First-principles data

| formula | space group | case | method | result |
|---|---|---|---|---|
| tetragonal Tl2PdBr4 | P4/mmm | (301) surface plane | r²SCAN+rVV10 | surface energy per unit area 0.26 J m-2 |
| orthorhombic MgZr2S4 | Cmmm | (201) surface plane | the study of adsorption in HSE06+D4 (starting from r²SCAN's structures) | ΔE_ads of H (HSE06-D4) 0.04 eV |